When the (10-10) surface of Mg6In2Ga (P-62m) (13.9 Å film) is calculated with r2SCAN+SOC, the WF is 3.96 eV.